Calculated properties

At the PBEsol on r²SCAN+rVV10 geometries level, bismuth- and potassium-codoped perovskite BaZrO3, 1 Bi and 1 K for Ba per 8 formula units (lowest-energy configuration found, zero stress, space group Pm, pseudocubic axes with a ≤ b ≤ c) (remark: not checked against measurements) shows a mean Born effective charge of Bi along a of 4.75 e, a mean Born effective charge of Bi along b of 3.82 e, a mean Born effective charge of Bi along c of 3.76 e, a mean Born effective charge of Zr along a of 6.08 e, a mean Born effective charge of Zr along b of 5.92 e and a mean Born effective charge of Zr along c of 5.96 e.